First-principles data

Formula	Space group	System	Method	Result
BaSrZrTiO6	P4/nmm	-	MACE-MPA-0 (machine-learned potential)	atomic volume 13.8 Å3/atom
ordered Sn0.25Si0.75C	Pmm2	-	PBE0	calculated band gap 2.41 eV
titanium orthosilicate (TiSiO4)	Pnc2	-3% (001) biaxial strain, out-of-plane dimension fixed	DFT-PBE	calculated minimum direct band gap 2.984 eV
Ru3Cu	Pmm2	-	DFT (LDA)	DOS within ~0.2 eV of E_F 1.225 states/eV per atom; Fermi velocity averaged over the Fermi surface 2.812 10⁵ m/s